Computed values

r2SCAN on HSE06 geometries gives the complex formed by a fluorine atom occupying an oxygen lattice site and a missing indium atom in c-In$_{2}$O$_{3}$ (charge -1, spin 1/2, on the In site with 6 O at a mean 2.19 Å, about C1 symmetry, nucleus: In with 6 O at 2.08 to 2.22 Å, 2.17 Å from the atom with the most spin) (remark: this charge is never the stable one) a quadrupole coupling eQVzz/h of ¹¹⁵In of -160 MHz and a net spin on the atom (in its Voronoi cell) of -0.009 electrons.
ωB97M-V//ωB97X-D3(BJ) gives gaseous ZrO (name: zirconium monoxide) (remark: a ground state's spin is unsure; spin-contaminated; not a one-electron transition, so may not be a spectrum's first strong band) a Zr 5s share of the orbital emptied by vertical ionization of 73 %, a Zr 4d share of the orbital emptied by vertical ionization of 21 %, a share of the orbital emptied by vertical ionization that lies outside the free atoms' occupied shells of 5 % and a root-mean-square radius of the orbital emptied by vertical ionization of 1.9 Å.
B3LYP-D4/C-PCM gives the intermediate that forms as the OH⁻ ion splits the Si–O bond of an aqueous Si(OSiH$_{3}$)$_{3}$-OSiH$_{3}$ cluster used to model SiO$_{2}$ (3 further explicit waters, etchant at 1 mol/L, associative path; at this point: adduct) a Si-O distance (bond to the leaving group) of 1.698 Å.
r2SCAN gives the complex formed by interstitial hydrogen and the oxygen self-interstitial in baddeleyite-type HfO$_{2}$ (charge -1, C1 symmetry, local vibrational mode: the 3rd highest of 3, a bend or wag of H across its bond to O) (remark: may lie within the host's longitudinal optical band) a share of the mode's kinetic energy (on the defect's H) of 0.80 and a share of the mode's kinetic energy (on the defect's O) of 0.11.
PBEsol + spin-orbit coupling + Landauer transport predicts that fluorine impurity at the Σ5 (310)[001] symmetric tilt boundary in fcc iridium (solute in place of Ir, solute density per area 4.28 nm⁻²) (remark: the same calculation in r2SCAN missed its lab check on pure metals' clean boundaries; the solute changed the boundary's structure; the functionals differ widely on the added resistance; may not be converged) has a specific resistance added to the clean boundary's of 0.015 fΩ m², a specific resistance of 0.841 fΩ m², a mean electron reflection probability of 62.1 % and a Landauer conductance per area of 0.7385 ×10¹⁵ S/m².
r2SCAN with HSE06 band edges predicts that interstitial chlorine in Al$_{2}$MgO$_{4}$ spinel (under the most favourable growth conditions for the dopant, Δμ_Cl = -1.2 eV relative to the elemental phase) (remark: a lower state may be missing; not converged with the cell's size; an unsure finite-size correction; not checked against measurements) has a formation energy with Fermi level at valence band top (charge +3) of 3.08 eV.
DD-r2SCAN + one-dimensional multiphonon theory with HSE06 coupling predicts that an aluminum atom occupying a zirconium lattice site in monoclinic ZrO$_{2}$ [P2$_{1}$/c, no. 14] (total spin moment of 2 μB in the +1 charge state and 1 μB in the 0 charge state) (remark: the same atoms are lower as another defect; the host also self-traps holes; from an extrapolated curve; such values missed their lab check badly, and real capture can be far faster) has a direct multiphonon capture cross-section at 300 K (hole capture at charge 0) of 1e-14 cm².
r2SCAN + spin-orbit coupling + Boltzmann transport with a constant relaxation time predicts that Ru$_{2}$BaP$_{2}$ [I4/mmm, no. 139] (DFT-r2SCAN optimised crystal structure) (remark: the same calculation in r2SCAN missed its lab check on Hall coefficients for a constant mean free path) has an ordinary weak-field Hall coefficient at 295 K (negative if electron-like) (field along a) of 4.47 ×10⁻¹⁰ m³/C, an ordinary weak-field Hall coefficient at 295 K (negative if electron-like) (field along c) of -6.15 ×10⁻¹⁰ m³/C and an ordinary weak-field Hall coefficient at 295 K (negative if electron-like) (averaged over directions) of 0.928 ×10⁻¹⁰ m³/C.
PBE0-D3(BJ)//ωB97X-D3(BJ) gives the gas-phase ligand exchange Ir(acac)(CO)2 + AlCl3 → IrCl(CO)2 + Al(acac)Cl2 (acac: acetylacetonate) (remark: not checked against measurements) a transition-state enthalpy at 298 K (relative to the separated reactants, singlet path, step 1 of 2) of -82.3 kJ/mol.
transition-state theory on r2SCAN-D4//PBE0-D3(BJ) predicts that the gas-phase reaction AlH2(SMe) → AlH + MeSH (remark: not checked against measurements; the saddle lies below the separated products; the program warned about an electronic state) has a log10 of the high-pressure rate constant in s⁻¹ (200 °C) of -13.6, a log10 of the high-pressure rate constant in s⁻¹ (300 °C) of -8.9 and a log10 of the high-pressure rate constant in s⁻¹ (400 °C) of -5.5.
HISS gives F_O in amorphous In-Ga-Zn-O (In:Ga:Zn = 2:1:1) (original site bonds O–Ga 1.84 Å, O–Zn 1.86 Å, O–In 2.14 Å, E$_{F}$ = E$_{CBM}$, chemical potentials from ½F$_{2}$ and ½O$_{2}$) (remark: a learned potential made the glass; not checked against measurements; one site in one model; includes a lasting rearrangement of the glass) a formation energy (charge +1) of -1.10 eV.
r2SCAN+rVV10 predicts that HBr on the bare AlN(10-10) surface (coverage 1.08 per nm², reacted: split into Br (on Al) and H (on N), 1 Br-H bond opened) (remark: not checked against measurements; other products may be lower) has a reactive adsorption energy from the gas (negative if exothermic) of -3.52 eV.
ωB97M-V//ωB97X-D3(BJ) gives the reaction BH(OH)⁺(g) → BH⁺(g) + OH(g) (remark: not checked against measurements) a dissociation energy at 0 K of 8.44 eV.
rev-vdW-DF2 gives an atomic C overlayer on Si-terminated IrSi(011), with axes b < a < c (supercell area of 1.57 nm²) (remark: not checked against measurements; the surface itself rearranges; lies above a mixture of thinner and denser layers in rev-vdW-DF2) a mean formation energy per adsorbate (7.6 per nm², against CH4(g) and H2(g)) of 2.91 eV.
LAK gives rock-salt LaSe [Fm-3m] (r2SCAN structure) (remark: without dispersion, so weakly bound layers or chains may lie too far apart) a product ρλ of resistivity and mean free path (constant mean free path) of 12.3 ×10⁻¹⁶ Ω m².
r2SCAN+rVV10 predicts that Ti_4 on clean TiC(100) (not reacted with the substrate) (remark: this method missed its lab check; rests on an intact structure that is metastable against reacting with the surface) has an energy of the heaped or upright form less the flat-lying form of 1.47 eV.